Task: estimate the LDA result for C1 Hf1 Zr3 (space group Pm-3m).
Answer: bulk modulus 145 GPa